DFT results

[r²SCAN] AlAs4Ga3 (space group No. 221): mixing energy relative to AlAs and GaAs in the Fm-3m structure = 3.386 meV/atom